DFT results

Formula & Symmetry & System & Method & Remark & Result \\
\hline
GeSi$_5$ & R3 & neutral $\mathrm{v_{Ge}}$ (site 1 of 2), 48-atom cell & DD-r2SCANH & doubtful: a hybrid seldom loses a moment, so this one has probably kept a false state from its start & net spin moment of the cell 0.000 μB; largest spin moment on one atom 0.000 μB \\
Mg$_8$O$_2$AsS$_5$ & Cc & middle pair & PBEsol+D3 & - & net spin moment of the cell 2 μB; largest spin moment on one atom 0.600 μB \\
NaCNS & Pnma & Cl substituting for S, 1 in 8 & PBEsol+SOC & - & net spin moment of the cell 1.004 μB; largest spin moment on one atom 0.325 μB; largest orbital moment on one atom, in size 0.006 μB \\
ilmenite-type CdSnO$_3$ & - & $\mathrm{C_{O}}$, 1 in 24 & r2SCAN+D3(BJ) & - & net spin moment of the cell 2 μB; largest spin moment on one atom 1.075 μB \\
cubic perovskite BaZrO$_3$ & - & $\mathrm{Cr_{Zr}}$, 25% Cr & PBEsol+U & - & net spin moment of the cell 2 μB; largest spin moment on one atom 2.453 μB \\
Ba$_2$ZrSnO$_6$ & Fm$\bar{3}$m & $\mathrm{Ga_{Sn}}$, 1 in 4 & r2SCAN & doubtful & net spin moment of the cell 0.332 μB; largest spin moment on one atom 0.033 μB \\
hexagonal GdInO$_3$ & - & $\mathrm{Hf_{Gd}}$ (site 2 of 2), 1 in 6 & PBEsol+SOC & doubtful & net spin moment of the cell 34.41 μB; largest spin moment on one atom 6.732 μB; largest orbital moment on one atom, in size 0.033 μB \\
Cs$_2$NaMnH$_6$ & P$\bar{3}$m1 & neutral $\mathrm{v_{H}}$, 30-atom cell & r2SCAN & - & net spin moment of the cell 9 μB; largest spin moment on one atom 3.703 μB \\
Fe2NiTe2 & - & Ga substituting for Fe in a sheet, 1 in 8 & HSE06 & doubtful & net spin moment of the cell 24.99 μB \\
BiNbO$_4$ & P$\bar{1}$ & $\mathrm{Be_{Bi}}$ (6-fold site), 1 in 4 & r2SCAN & doubtful & net spin moment of the cell 1 μB; largest spin moment on one atom 0.186 μB \\
stannite Cu$_2$CdSnS$_4$ & - & $\mathrm{Te_{Cu}}$, 1 in 8 & MS-PBEl & doubtful: the moment doesn't fit the electron count, so bands are partly filled on this k-mesh & net spin moment of the cell 0.655 μB; largest spin moment on one atom 0.134 μB \\
Cu2CdO4 & I41/a & N substituting for O, 1 in 16 & r2SCAN & - & net spin moment of the cell 1 μB; largest spin moment on one atom 0.656 μB \\
SnC$_2$O$_4$ & C2/c & $\mathrm{As_{Sn}}$, 1 in 6 & r2SCAN+rVV10 & - & net spin moment of the cell 1 μB; largest spin moment on one atom 0.056 μB \\
Li$_2$SiTeO$_6$ & R3 & $\mathrm{Ta_{Te}}$, 1 in 7 & LDA & - & net spin moment of the cell 0.999 μB; largest spin moment on one atom 0.116 μB \\
Li$_2$SrSiO$_4$ & I$\bar{4}$2m & neutral $\mathrm{v_{Si}}$, 32-atom cell & r2SCAN & - & net spin moment of the cell 4 μB; largest spin moment on one atom 0.732 μB \\
InAl$_3$P$_2$Sb$_2$ & P3m1 & neutral $\mathrm{v_{Al}}$ (next to 4 Sb), 32-atom cell & r2SCAN & doubtful: the moment doesn't fit the electron count, so bands are partly filled on this k-mesh & net spin moment of the cell 0.731 μB; largest spin moment on one atom 0.051 μB \\
TaVO$_5$ & P4/n & $\mathrm{W_{Ta}}$, 1 in 4 & PBEsol & doubtful & net spin moment of the cell 0.091 μB; largest spin moment on one atom 0.012 μB \\
InGaAlSb3 & P3m1 & Si substituting for Al (site 2 of 2), 25% Si & r2SCAN0 & doubtful: the moment doesn't fit the electron count, so bands are partly filled on this k-mesh & net spin moment of the cell 0.777 μB; largest spin moment on one atom 0.160 μB \\
Mo$_2$VReTe$_8$ & Pmm2 & $\mathrm{Br_{Te}}$ (next to 2 Mo and 1 Re), 12.5% Br & r2SCAN+rVV10 & doubtful & net spin moment of the cell 1.299 μB \\
Co$_2$P$_2$O$_7$ & P2$_1$/c & neutral $\mathrm{v_{O}}$ (site 1 of 4), 44-atom cell & r2SCAN & not the ground state & net spin moment of the cell 24 μB; largest spin moment on one atom 2.684 μB \\
Ca$_2$SnO$_4$ & Pbam & $\mathrm{C_{O}}$ (5-fold site), 1 in 32 & HLE17 & - & net spin moment of the cell 2.005 μB; largest spin moment on one atom 0.934 μB \\
Y$_3$CuSnS$_7$ & P6$_3$ & $\mathrm{P_{S}}$ (site 1 of 3), 1 in 14 & r2SCAN & doubtful: the moment doesn't fit the electron count, so bands are partly filled on this k-mesh & net spin moment of the cell 0.817 μB; largest spin moment on one atom 0.210 μB \\
W2SeTe3 & P-6m2 & V substituting for W (site 1 of 3), 1 in 12 & r2SCAN & doubtful & net spin moment of the cell 0.385 μB; largest spin moment on one atom 0.639 μB \\
In2AlPAs2 & P3m1 & neutral In-on-As antisite (site 2 of 4), 48-atom cell & LDA & doubtful & net spin moment of the cell 0.000 μB \\